DFT results

Crystal & Symmetry & Theory & Remark & ΔEf [eV atom⁻¹] \\
\hline
Mg₂CdIn₂SiO₈ & Cm & rSCAN & doubtful: it includes the strain energy of another functional's geometry & -2.29 \\